r2SCAN run on orthorhombic Ca6AgGa5 (Cmmm), neutral calcium self-interstitial (Ca(i)), 36-atom cell finished: largest shift of a host atom = 3.052 Å
r2SCAN run on Ru2PtNiAl4 (R-3m), neutral H interstitial, 32-atom cell finished: largest shift of a host atom = 0.162 Å
r2SCAN run on orthorhombic CdZn2STe2 (C222), neutral copper interstitial (Cu(i)), 24-atom cell finished: largest shift of a host atom = 1.113 Å
r2SCAN+D3(BJ) run on ScBi3Sb2Te9 (P3m1), neutral Cu interstitial, 45-atom cell finished: largest shift of a host atom = 0.089 Å